## AuAl (P6/mmm)
SCAN results
volume: 19 Å³/atom

## In2MnHgF6 (Fm-3m)
PBEsol results
net moment: 0.3 μB/atom

## ordered Sr0.5Ca0.5S (P4/mmm, no. 123), +3% equibiaxial strain in (001)
EV93 results
computed band gap: 3.0 eV

## Al3Ga5TeSe7 (P3m1, no. 156)
PET-OMat-S+D3(BJ) (machine-learned potential) results
elastic constant C44: 7.40 GPa
Poisson's ratio (Hill average): 0.268

## AlGaIn2As4 (I-4, no. 82)
LDA results
volume: 25 Å³/atom

## GaInCu2S4 (I-4, no. 82), +0.75% [110] uniaxial strain
PET-OMAD-S (machine-learned potential) results
volume: 20 Å³/atom

## Sn2NbSr3O9 (P-3m1, no. 164)
PBEsol results
remark: doubtful: a missing or small moment may come from starting with too little spin, or none
computed band gap: 0.0 eV

## Sc2InYTe2 (P4mm, no. 99), +0.8% equibiaxial strain in (001)
HSE06 results
volume: 27 Å³/atom

## Al2InP2As (P3m1, no. 156), +3% equibiaxial strain in (10-10)
r2SCAN results
remark: without LO-TO splitting
top optical phonon: 402 cm-1

## potassium hydrosulfide (P1, no. 1)
HSE06 results
volume: 22 Å³/atom

## KLi2Bi (R-3m)
r2SCAN results
computed band gap: 0.6 eV

## AlRh2Mo (I4/mmm, no. 139)
MACE-MPA-0 (machine-learned potential) results
elastic constant C44: 74.19 GPa
Poisson's ratio (Hill average): 0.348
longitudinal speed of sound in a polycrystal: 5.675 km/s
transverse speed of sound in a polycrystal: 2.736 km/s
elastic Debye temperature: 377.7 K